{"compound": "InGaZnO4 (amorphous)", "system": "O atom (bonded to 1 Ga and 2 Zn; 3.35 Å from the defect) at an O vacancy (charge 0; the missing O was bonded to 1 In, 1 Ga and 1 Zn; nearest metals Ga at 1.7 Å, Zn at 1.8 Å, In at 2.4 Å, Zn at 3.2 Å and In at 3.4 Å)", "method": "HSE06 on r2SCAN geometries", "remark": "such values missed their lab check; a learned potential made the glass", "quadrupole coupling C_Q of ¹⁷O [MHz]": 6.13}